Ge-substituted Ru(10-11) (one host atom replaced in the top layer); r2SCAN+rVV10 on rescaled rev-vdW-DF2 geometries (remark: the same calculation in rev-vdW-DF2 missed its lab check on pure metals); E_sub (Ge replacing Ru, solid Ge and Ru as references): -1.83 eV; energy of segregation from the corresponding site 4.4 Å deep to this site (negative if favorable): -2.02 eV
amorphous InGaZnO4 (cooled at 3 K/ps), O atom (bonded to 1 Ga and 3 Zn; 2.80 Å from the defect) at an O vacancy holding one H (charge -1; as H on metal; the missing O was bonded to 2 In, 1 Ga and 1 Zn; nearest metals Zn at 1.7 Å, Ga at 1.7 Å, In at 2.0 Å, In at 2.3 Å and Zn at 3.2 Å); LAK on r2SCAN geometries (remark: such values missed their lab check; a learned potential made the glass; it may ionize in a larger cell; metals trap two of the electrons, and in HSE06 such forms are almost never as stable as charge +1); ¹⁷O quadrupolar coupling constant C_Q: 2.49 MHz